| formula | space group | system | functional | remark | result |
|---|---|---|---|---|---|
| (101) surface of α-cristobalite SiO2 with a single-silanol density of 4.9 nm⁻² | - | N atom (in C8H23N4Ta; bonded to 2 C and Ta; accepting an H bond from O; one of 3 alike) of the adsorbed product of the step O-Ta(NMe2)4* + H → O-Ta(NMe2)3(NMeCH2)* + H2 (earlier: Ta(NMe2)5 binds at O-H and loses NMe2 as HNMe2), coverage 0.61 per nm² | r²SCAN on r²SCAN+rVV10 geometries | the product may have lower forms | Bader atomic charge q(N) in the electronic ground state -1.28 e; N Bader charge (core-hole state, incl. hole charge) -1.19 e; adsorbate's uptake of Bader electrons in response to core ionisation (overstates the charge transfer) 0.12; CLS_max − CLS_min for N 1s over like atoms (initial state) 0.27 eV |
| adsorbate-free β-Si3N4(0001) | - | N atom (in C6H17N2Si; bonded to 2 C and Si, and to Si of the surface; N-C 1.49 to 1.50 Å, N-Si 2.14 Å, N-surface Si 1.80 Å) of reacted SiMe2(NMe2)2 (split into C6H17N2Si (on N and Si) and H (on N)), coverage 0.67 per nm² | r²SCAN on r²SCAN+rVV10 geometries | the surface is metastable, as it has a lower form; other products may be lower | Bader atomic charge q(N) in the electronic ground state -1.58 e; N Bader charge (core-hole state, incl. hole charge) -1.36 e; adsorbate's uptake of Bader electrons in response to core ionisation (overstates the charge transfer) 0.23 |
| monoclinic HfO2 | P2_1/c | Li–N defect pair (Li_i–N_O), charge 0, on the O site with 4 Hf at 2.14 to 2.25 Å, atom: N with 1 Li at 2.09 Å, 4 Hf at 2.14 to 2.22 Å and 3 O at 2.61 to 2.68 Å, part of the defect | DFT-r2SCAN | - | ground-state q_Bader(N) -1.75 e |
| Ru(0001)-(1×1)-H with H in all fcc hollows | - | N atom (in C12H31MoN4, which has no bond to the surface; bonded to 2 C and Mo) of reacted Mo(NtBu)2(NMe2)2 (turned into C12H31MoN4 (with H from the slab, with no bond to the surface)), coverage 0.63 per nm² | r²SCAN on r²SCAN+rVV10 geometries | other products may be lower | Bader atomic charge q(N) in the electronic ground state -1.19 e |